Computed values

formula & symmetry & system & theory & result & expt. \\
\hline
rhombohedral Sc2AlSe & R3m & - & r2SCAN & density 3.796 g/cm³; mean distance to the nearest neighbour 2.752 Å; lattice constant a 3.589 Å; lattice constant c 23.04 Å; mean distance from the Al site to its 6 nearest neighbours 2.972 Å & - \\
monoclinic Si2SO3 & C2 & 38% unlike-species pairs, C2 ordering & HSE06 & density 2.331 g/cm³; mean distance to the nearest neighbour 1.692 Å; lattice constant a 9.292 Å; lattice constant b 5.248 Å; lattice constant c 8.846 Å; β of the conventional cell 115.8 ° & - \\
Fr3Na2AgSbP & R3m & - & r2SCAN & density 5.513 g/cm³; mean distance to the nearest neighbour 3.093 Å; lattice constant a 6.068 Å; lattice constant c 27.64 Å; mean distance from the Na site to its first shell of neighbours 3.917 Å & - \\
LiGaS2 & P-4m2 & - & PBEsol & density 2.945 g/cm³; mean distance to the nearest neighbour 2.329 Å & LiGaS2 (Pna21): density = 2.94 g/cm³ (calculated X-ray density) \\